Computed values

compound & symmetry & system & method & remark & result \\
\hline
Zr$_{3}$Ni$_{4}$Ge$_{4}$ & Immm & n-type conduction & r2SCAN with spin–orbit coupling & The undoped crystal's own electrons and holes change the coefficient by 10 μV/K or more up to 10²¹ per cm³ at 300 K, up to 10²¹ at 600 K and up to 10²¹ at 900 K, and the second set's often at heavier doping and lower temperature too. Those values, of which some even have their sign reversed, hang on the overlap, and on giving electrons and holes the same relaxation time. HSE06 gives these bands no gap & S at carrier concentration 1e+18 cm⁻³ and T = 900 K 12 μV K⁻¹; S at carrier concentration 1e+19 cm⁻³ and T = 900 K 12 μV K⁻¹; S at carrier concentration 1e+20 cm⁻³ and T = 900 K 11 μV K⁻¹; S at carrier concentration 1e+21 cm⁻³ and T = 900 K 1 μV K⁻¹ \\
half-Heusler LiGaSi & - & holes & r2SCAN with spin–orbit coupling & The undoped crystal's own electrons and holes change the coefficient by 10 μV/K or more up to 10¹⁹ per cm³ at 600 K and up to 10²⁰ at 900 K, and the second set's often at heavier doping and lower temperature too. Those values hang on the gap, and on giving electrons and holes the same relaxation time. r2SCAN usually makes a gap too narrow. HSE06 gives these bands a gap of 0.54 eV & S at carrier concentration 1e+18 cm⁻³ and T = 900 K 90 μV K⁻¹; S at carrier concentration 1e+19 cm⁻³ and T = 900 K 159 μV K⁻¹; S at carrier concentration 1e+20 cm⁻³ and T = 900 K 208 μV K⁻¹; S at carrier concentration 1e+21 cm⁻³ and T = 900 K 71 μV K⁻¹ \\
SrZnF$_{4}$ & I4$_{1}$/a & holes & HSE06 with spin–orbit coupling & The holes are so heavy that they may hop rather than move in bands, which the calculation assumes & S at carrier concentration 1e+18 cm⁻³ and T = 900 K 870 μV K⁻¹; S at carrier concentration 1e+19 cm⁻³ and T = 900 K 672 μV K⁻¹; S at carrier concentration 1e+20 cm⁻³ and T = 900 K 474 μV K⁻¹; S at carrier concentration 1e+21 cm⁻³ and T = 900 K 279 μV K⁻¹ \\
WSeS & P$\bar{3}$m1 & n-type conduction & r2SCAN with spin–orbit coupling & The undoped crystal's own electrons and holes change the coefficient by 10 μV/K or more up to 10¹⁹ per cm³ at 900 K, and the second set's often at heavier doping and lower temperature too. Those values hang on the gap, and on giving electrons and holes the same relaxation time. r2SCAN usually makes a gap too narrow. HSE06 gives these bands a gap of 0.96 eV & S at carrier concentration 1e+18 cm⁻³ and T = 900 K -269 μV K⁻¹; S at carrier concentration 1e+19 cm⁻³ and T = 900 K -406 μV K⁻¹; S at carrier concentration 1e+20 cm⁻³ and T = 900 K -230 μV K⁻¹; S at carrier concentration 1e+21 cm⁻³ and T = 900 K -95 μV K⁻¹ \\
Li$_{3}$BP$_{2}$O$_{8}$ & P$\bar{1}$ & n-type conduction & r2SCAN with spin–orbit coupling & - & S at carrier concentration 1e+18 cm⁻³ and T = 900 K -575 μV K⁻¹; S at carrier concentration 1e+19 cm⁻³ and T = 900 K -378 μV K⁻¹; S at carrier concentration 1e+20 cm⁻³ and T = 900 K -190 μV K⁻¹ \\
SrMg$_{2}$O$_{3}$ & Immm & n-type conduction & HSE06 with spin–orbit coupling & - & S at carrier concentration 1e+18 cm⁻³ and T = 900 K -526 μV K⁻¹; S at carrier concentration 1e+19 cm⁻³ and T = 900 K -330 μV K⁻¹; S at carrier concentration 1e+20 cm⁻³ and T = 900 K -154 μV K⁻¹ \\
Sr3Ga3SbSi2O14 & P321 & holes & r2SCAN with spin–orbit coupling & The holes are so heavy that they may hop rather than move in bands, which the calculation assumes & S at carrier concentration 1e+18 cm⁻³ and T = 900 K 871 μV K⁻¹; S at carrier concentration 1e+19 cm⁻³ and T = 900 K 673 μV K⁻¹; S at carrier concentration 1e+20 cm⁻³ and T = 900 K 474 μV K⁻¹; S at carrier concentration 1e+21 cm⁻³ and T = 900 K 276 μV K⁻¹ \\
BaZrGe$_{2}$O$_{7}$ & C2 & holes & r2SCAN with spin–orbit coupling & - & S at carrier concentration 1e+18 cm⁻³ and T = 900 K 826 μV K⁻¹; S at carrier concentration 1e+19 cm⁻³ and T = 900 K 628 μV K⁻¹; S at carrier concentration 1e+20 cm⁻³ and T = 900 K 429 μV K⁻¹; S at carrier concentration 1e+21 cm⁻³ and T = 900 K 233 μV K⁻¹ \\